Calculated properties

| Crystal | Space group | System | Theory | Remark | Result |
|---|---|---|---|---|---|
| reaction AlH3(N(CH3)3)* → AlH3* + N(CH3)3* on Al-terminated Al3Ti(110) precovered with 17.9 Ti per nm² | - | 1.4 nm² cell | harmonic transition-state theory on RPBE//rev-vdW-DF2 | the program warned about an electronic state; an adsorbed state may be short-lived; it may split as it lands; the surface itself rearranges; may be too fast, as any rise to the separated fragments isn't counted; further bonds break past the saddle | log10 of the forward rate constant in s⁻¹ at 200 °C 9.3; log10 of the forward rate constant in s⁻¹ at 300 °C 10.2; log10 of the forward rate constant in s⁻¹ at 400 °C 10.8 |
| amorphous InZnO_x (In/Zn = 2/1) | - | defect-free, quenched sample 4 | r2SCAN ΔSCF | such values missed their lab check; a learned potential made the glass | change in the average core-level separation Eb(O 1s) − Eb(In 3d) compared with the In2O3 crystal -0.18 eV; change in the average core-level separation Eb(O 1s) − Eb(Zn 2p) compared with the ZnO crystal -0.56 eV |
| ZrCp(NMe2)3 adsorbed on a free monolayer of WS2 | - | coverage 0.72 per nm², intact | HSE06-D3//r2SCAN+rVV10 | not checked against measurements | binding energy to the surface (negative if bound) -1.13 eV |
| amorphous In-Ga-Zn-O (In:Ga:Zn = 1:1:4) | - | Zn atom (bonded to 4 O at 1.91 to 2.00 Å), defect-free, quenched sample 5 | HSE06 on r2SCAN geometries | such values missed their lab check; a learned potential made the glass | ⁶⁷Zn NMR quadrupolar coupling parameter C_Q 21.1 MHz |
| the aqueous cleavage of the Si-N bond of SiF3-NHBH2 (a cluster model of SiBN) by OH⁻ | - | 3 further explicit waters, etchant at 1 mol/L, associative path | PBE0-D3(BJ)/SMD//B3LYP-D4 | this method missed its lab check; the change with temperature is unreliable; ωB97M-V's Si-N barriers are far below those from measured etch rates | decadic logarithm of the Eyring–Polanyi rate per bond in s⁻¹ at 80 °C with etchant at 1 mol dm⁻³ -0.5 |
| quartz (O2Si) | P3_221, #154 | Ga–Ga defect pair (Ga_Si–Ga_Si), in its lowest form at each charge | r²SCAN | not checked against measurements | (0/−1) CTL above the VBM 0.44 eV; shift per unit pressure of the (0/-1) defect level measured from the valence band edge, ET − EV -17 meV/GPa; pressure derivative of the (0/-1) level depth below the conduction-band minimum 111 meV/GPa |
| 4H-SiC | P63mc | Cl on C's site next to vanadium (V, which isn't a vacancy) on Si's site, 4H polytype, charge +1, spin 3/2, on the quasi-cubic site of C and the quasi-cubic site of Si, about Cs symmetry, nucleus: V with 4 C at 1.98 to 2.43 Å and 1 Cl at 2.35 Å, part of the defect and with the most spin | PBEsol on HSE06 geometries | not checked against measurements | ⁵¹V quadrupolar coupling constant -5.49 MHz |
| MoN | Pnma, #62 | tin impurity atoms dissolved, rich limits set by the pure elements or spontaneous vacancies, ignoring other compounds | RPBE on r2SCAN geometries | not checked against measurements; the perfect host can distort, which makes this less sure; this route is in doubt | Q_int (equilibrium, Mo-rich, from the most stable site) 9.17 eV; Q_int (equilibrium, N-rich, from the most stable site) 9.61 eV |
| bcc Ta | - | V_Ta-mediated Ti_Ta diffusion, path: the lowest for long-range travel | GGA-PBEsol | a rival form or path lies close; this method missed its lab check | lowest principal value of the migration dipole tensor, P_saddle − ⟨P_ground⟩ with the ground state averaged over its orientations (positive when it dilates the lattice) -4.2 eV; middle principal value of the elastic dipole difference between the transition state and the orientational average of the ground state, positive for expansion 1.4 eV; max. principal value of the migration dipole tensor, transition state minus orientational average of the ground state (> 0 for expansion) 2.0 eV |
| Si | - | C–Na defect pair (C_Si–Na_i), net spin 0 μB at charge +1 and 1 μB at charge 0 | HISS | one charge is never the lowest (negative U); the pair isn't bound at some charges; from an extrapolated curve; such values missed their lab check | relaxation energy in charge state 0, from the equilibrium geometry of charge state +1 0.64 eV |
| amorphous Ga-Zn oxide (Ga:Zn = 1:2) | - | Zn atom (bonded to 4 O at 1.93 to 2.04 Å) (the higher in coupling of 2 such), defect-free, quenched sample 4 | r²SCAN | such values missed their lab check; a learned potential made the glass | ⁶⁷Zn NMR quadrupolar coupling parameter C_Q 16.1 MHz; quadrupolar asymmetry 0.77 |
| gas-phase dissociative ionization e⁻ + SeMe(tBu) → Se(tBu) + CH3⁺ + 2 e⁻ | - | - | CCSD(T)//ωB97X-D3(BJ) | not checked against measurements | minimum energy thermochemically required for the reaction at 0 K 12.46 eV |
| dissociation of adsorbed Rh(CH2CHCH2)3 into adsorbed Rh(CH2CHCH2)2(CH2CHCH) and H on CO-precovered Rh(111) (7.6 CO per nm²) | - | 1.57 nm² cell | optB88-vdW//rev-vdW-DF2 | the same calculation in rev-vdW-DF2 missed its lab check on clean surfaces' barriers; an adsorbed state may be short-lived | forward barrier Ea,fwd, referenced to the adsorbed reactant 0.66 eV |
| Sc2O3 glass | - | one Ar atom, at one cell's lowest site, centred 2.34 Å from the nearest atom of the undisturbed glass, closest contact Ar to Sc 2.56 Å, at rest | r2SCAN+rVV10 | a learned potential made the glass | maximum guest harmonic frequency in the frozen-host approximation 260 1/cm; 2nd highest harmonic frequency of the guest (host atoms fixed) 200 1/cm; harmonic vibrational frequency of the guest's 3rd highest mode with the glass atoms frozen 140 1/cm |
| amorphous InGaO_x (In/Ga = 3/1) | - | O atom (bonded to 2 In and 1 Ga at 1.82 to 2.17 Å) (the lower in coupling of 2 such), defect-free, quenched sample 6 | HSE06 on r2SCAN geometries | such values missed their lab check; a learned potential made the glass | ¹⁷O C_Q 4.72 MHz |
| hydroxylated monoclinic HfO2(-111) surface (2.3 terminal OH/nm², 2.3 bridging OH/nm²) | - | Hf atom (in C8H19HfO3; bonded to 3 O, and to 2 O of the surface) of the adsorbed product of the step O-Hf(OtBu)3* + H2O → O-Hf(OH)(OtBu)2* + tBuOH (earlier: Hf(OtBu)4 binds at O-H and loses OtBu as tBuOH), coverage 0.76 per nm² | HSE06 ΔSCF on r2SCAN+rVV10 geometries | not checked against measurements; the product may have lower forms; less sure for a transition metal in a compound | core-level Hf 4f7/2 binding-energy shift (relative to Hf bonded to 4 O in gaseous Hf(OtBu)4) 0.29 eV |
| individual vanadium atom on otherwise adsorbate-free NiSi(010) (Pnma indexing, smallest lattice constant b) | - | - | transition-state theory on r2SCAN+rVV10 | this method missed its lab check on barriers; the adatom is metastable, as it's lower once it enters or rearranges the surface; probably depends on the cell's size; functionals disagree on its spin; the thin slab distorts; the surface is metastable, as it has a lower form | k_hop,2 per path, second-easiest direction (T = 25 °C) 1.6e-19 s⁻¹; k_hop,2 per path, second-easiest direction (T = 100 °C) 3.7e-13 s⁻¹; k_hop,2 per path, second-easiest direction (T = 250 °C) 7.1e-06 s⁻¹; k_hop,2 per path, second-easiest direction (T = 400 °C) 0.076 s⁻¹ |
| TaN | P-6m2 | cleavage through a sheet of Mo on Ta sites in the (10-10) plane, WC-type structure, 2.95 Mo per nm² or 1 per 4 primitive cells of the plane, neutral cell, cut between atomic planes 1.70 Å apart, with N outermost on one side and Ta on the other | r²SCAN | not checked against measurements; r2SCAN probably overstates the clean faces' magnetism | W_sep(with Mo) − W_sep(pure) per Mo atom for rigid cleavage -1.45 eV; maximum traction under rigid separation 58.2 GPa; relative change in cohesive strength (peak traction) vs. the pure crystal -7.5 % |
| diffusion of the interstitial F in bulk CsCl-type NiAl | - | - | r²SCAN | not checked against measurements | migration barrier Em 0.34 eV |
| one Ar atom on free-standing monolayer 1H-WS2 with a vacancy of one W and three of its S neighbours (cut from the upper face) | - | - | rev-vdW-DF2 on r2SCAN+rVV10 geometries | r2SCAN+rVV10 missed its lab check on the few such cases measured; the defect has reconstructed, with an atom moved to another site; partly strain, at r2SCAN+rVV10's lattice constant | ΔETS for permeation (vs. free gas) 3.89 eV; transition-state energy above the upper-side physisorption well for passing through the sheet 4.04 eV; overall permeation barrier measured from the well inside the opening 4.03 eV |
| Mg-on-Hf substitutional defect near the amorphous HfO2/amorphous InGaZn4O7 heterointerface | - | 0.7 Å into the amorphous HfO2 from interface 1, at a site bonded to 5 O | HSE06 | one site in one model; this method missed its lab check | isotropic HFCC (17O) of the atom with the largest spin population, charge state +1 -39.6 MHz |
| single Sc atom on free-standing monolayer 1H-WS2 with a V_WS6 vacancy complex (one W and its six S neighbours missing) | - | - | r2SCAN+rVV10 | this method missed its lab check; the empty opening is metastable | E_sheet + E_free atom − E_sheet+atom at the most stable site 7.66 eV; ΔETS for atom permeation, referenced to the gas-phase atom -7.44 eV; formation energy at the most stable site, referenced to bulk Sc -3.47 eV; ETS for penetration vs. bulk Sc -3.25 eV; energy change from an adatom on the pristine sheet to the most stable site -5.79 eV; energy at the top of the pass-through path measured from the adatom state on the pristine monolayer -5.57 eV |
| amorphous In-Ga-Zn oxide (In:Ga:Zn = 2:1:1) | - | O atom (neighbours Ga at 1.83 Å (which has 4 O), Zn at 2.05 Å (4 O), In at 2.10 Å (6 O), Ga at 2.25 Å (5 O)), defect-free, quenched sample 6, 1 eV broadening, energy scale calibrated to ZnO's measured peak | r2SCAN with half a core hole | such values missed their lab check; a learned potential made the glass | X-ray absorption onset E_onset at the O K edge (0.25 Mb criterion) 532.31 eV; absorption-weighted mean photon energy ⟨E⟩ at the O K edge from 528 to 548 eV 538.91 eV; 1st peak energy in O K-XANES (of 2 peaks) 535.0 eV; O K-edge NEXAFS peak energy (2nd peak out of 2) 539.0 eV |
| clean TiN(100) | - | I atom (in I3Si; bonded to Si) of reacted SiI4 (split into I3Si (on Ti) and I (on Ti)), coverage 0.86 per nm² | PBEsol ΔSCF on r2SCAN+rVV10 geometries | its lab check passed, but had no case like this; other products may be lower; a charge-transfer final state, so the main line may lie higher | EB(I 3d5/2) (EF = 0, calibrated to one experimental line) 620.08 eV |